Calculated properties

At the r2SCAN+rVV10 level, MoB2O6 (space group #8) shows a calculated density of 2.67 g/cc and a cohesive energy per atom of 6.24 eV/atom.
At the r²SCAN level, trirutile Al2TeO6 shows a calculated density of 5.32 g/cc, a decomposition energy (negative if stable) of -128 meV per atom and a cohesive energy per atom of 5.32 eV/atom.
According to r2SCAN+rVV10, from the optical spectrum, ZnB2N2 (space group #164) has an intraband plasma energy ħω_p of 4.03 eV.
At the r²SCAN level, Li2RuO3 (lithium ruthenate) (space group #12) shows a calculated density of 5.12 g/cc, a decomposition energy (negative if stable) of -12 meV per atom, a cohesive energy per atom of 4.71 eV/atom and a total DOS at the Fermi energy of 0.06 per eV per atom.